Calculated properties

crystal; space group; case; theory; remark; result
GaP; F-43m; magnesium on the gallium sublattice at the Ga-core 30° Shockley partial dislocation, Burgers vector 1/6⟨112⟩, line along ⟨110⟩, glide plane (111), core structure: glide set, with its core atoms paired along the line, one defect per 15.4 Å of line; r²SCAN; "this method missed its lab check in Si; includes the potential of a charged line, which depends on the cell"; "segregation energy to the dislocation with E_F at VBM + 0.42 eV, sign chosen so that positive means attraction 0.85 eV; segregation energy to the dislocation with E_F at VBM + 1.47 eV, sign chosen so that positive means attraction 0.24 eV"
Si; Fd-3m; As at an Si lattice site, negative Frank partial (vacancy type),, Burgers vector 1/3⟨111⟩, line along ⟨110⟩, fault plane (111), core structure: 5/7 ring, with every atom fourfold, one defect per 15.4 Å of line; HSE06 on r²SCAN geometries; the same calculation in r2SCAN missed its lab check; "segregation energy to the dislocation with E_F at VBM + 0.17 eV, sign chosen so that positive means attraction 0.36 eV; segregation energy to the dislocation with E_F at VBM + 0.92 eV, sign chosen so that positive means attraction 0.36 eV"
InP; F-43m; H_i at the core of the undissociated screw dislocation, Burgers vector 1/2⟨110⟩, line along ⟨110⟩, core structure: glide set, reconstructed with a double period, one defect per 16.7 Å of line; r²SCAN; this method missed its lab check in Si; "binding energy to the dislocation in charge state +1 (positive = attractive) 1.03 eV; binding energy to the dislocation in charge state -1 (positive = attractive) 1.51 eV"
GaAs; F-43m; B on Ga's site at the Ga core of the perfect 60° dislocation, Burgers vector 1/2⟨110⟩, line along ⟨110⟩, glide plane (111), core structure: glide set, with a 5/7 ring and a single period, one defect per 16.0 Å of line; HSE06 on r²SCAN geometries; the same calculation in r2SCAN missed its lab check in Si; "segregation energy to the dislocation with E_F at VBM + 0.17 eV, sign chosen so that positive means attraction 0.78 eV; segregation energy to the dislocation with E_F at VBM + 1.08 eV, sign chosen so that positive means attraction 0.78 eV"
CSi; P63mc; interstitial Na atom at the Si-type core of the Frank partial of vacancy character, 4H polytype, Burgers vector 1/4[0001], line along ⟨11-20⟩, fault plane (0001), lowest core structure found, one defect per 12.3 Å of line; r²SCAN; this method missed its lab check in Si; "segregation energy to the dislocation with E_F at VBM + 0.57 eV, sign chosen so that positive means attraction 3.86 eV; segregation energy to the dislocation with E_F at VBM + 1.74 eV, sign chosen so that positive means attraction 4.14 eV"
Ge; Fd-3m; Cr substituting for Ge at an undissociated screw dislocation, Burgers vector 1/2⟨110⟩, line along ⟨110⟩, core structure: glide set, reconstructed with a double period, one defect per 16.1 Å of line; HSE06 on r²SCAN geometries; "the same calculation in r2SCAN missed its lab check in Si; an electronic state is unsure"; binding energy to the dislocation in charge state -1 (positive = attractive) 1.35 eV
AlN; P63mc; N-site P at an a+c mixed threading dislocation (TMD), Burgers vector 1/3⟨11-23⟩, line along [0001], glide plane (1-100), lowest core structure found, one defect per 10.0 Å of line; HSE06 on r²SCAN geometries; "the same calculation in r2SCAN missed its lab check in Si; may not be converged with the cell's size"; "segregation energy to the dislocation with E_F at VBM + 1.35 eV, sign chosen so that positive means attraction 5.20 eV; segregation energy to the dislocation with E_F at VBM + 4.15 eV, sign chosen so that positive means attraction 4.46 eV"